{"formula": "Ti3Zn", "sg": "Pmm2", "case": "ε_biax = -0.75% in the (001) plane", "xc": "WC", "density of states within about 0.2 eV of the Fermi level [states/eV per atom]": 1.046, "mean Fermi velocity [10⁵ m/s]": 1.540, "energy relative to the unstrained cell [meV/atom]": 1.263, "mean in-plane stress, positive in tension [GPa]": -1.530}
{"formula": "TiCoNi2Al2", "sg": "Amm2", "xc": "DFT-PBEsol", "formation energy [eV/atom]": -0.45}
{"formula": "Sc2InGaO6", "sg": "P1", "case": "57% unlike-species pairs, P1 ordering", "xc": "DFT-PBEsol", "remark": "doubtful: it includes the strain energy of another functional's geometry", "formation energy [eV/atom]": -2.63}
{"formula": "Sn4Ge3C", "sg": "P-43m", "case": "+2.4% uniaxial strain along [111]", "xc": "CHGNet 0.3.0 (machine-learned potential)", "energy relative to the unstrained cell [meV/atom]": 0.743, "uniaxial stress, positive in tension [GPa]": 0.361}